tetragonal bismuth chromium tin oxide BiCrSnO₆ [P4₂nm, #102], 119Sn Mössbauer spectroscopy by DFT-r2SCAN -> Sn IS vs. CaSnO₃ or SnO₂ 0.10 mm/s, Sn quadrupole splitting 0.50 mm/s, tin electric field gradient (Vzz) -5.27 ×10²¹ V/m², Sn quadrupolar asymmetry parameter ηQ 0.94
ScPdSn [P-62c] by DFT-r2SCAN -> reflectance at a wavelength of 450 nm 50 %, reflectance at a wavelength of 550 nm 51 %, reflectance at a wavelength of 633 nm 53 %, reflectance at a wavelength of 650 nm 53 %
Ba(AsF6)2 [P-1] by r2SCAN+rVV10 -> 2p orbital population per F atom (occupied states) 5.6, occupied F 2p band center relative to the valence band maximum -1.73 eV
tetragonal Cs₅CuPoO₂ [P4/mmm, #123] by r2SCAN+rVV10 -> 5p orbital population per Cs atom (occupied states) 5.9, occupied Cs 5p band center relative to the valence band maximum -9.57 eV, 3d orbital population per Cu atom (occupied states) 9.5, occupied Cu 3d band center relative to the valence band maximum -2.00 eV, 6p orbital population per Po atom (occupied states) 5.3, occupied Po 6p band center relative to the valence band maximum -1.56 eV
orthorhombic erbium iron carbide Er₂FeC₄ [Ibam, #72] by DFT-r2SCAN -> Bader volume averaged over Er sites 13.8 Å3, Bader volume averaged over Fe sites 11.1 Å3, Bader volume averaged over C sites 12.1 Å3
tetragonal intermetallic MoCrGa [I4mm, #107] by DFT-r2SCAN -> Re(ε) at 633 nm 14, absorptive part ε2 of the complex permittivity for 633 nm light 32
Ni3Si [I4/mmm] by DFT-r2SCAN -> CIE 1976 lightness 82, color coordinate a* 1, b* value 5, CIELAB chroma 5
monoclinic SbAsF₈ [P2₁/m, #11] by r2SCAN+rVV10 -> density ρ 3.91 g/cc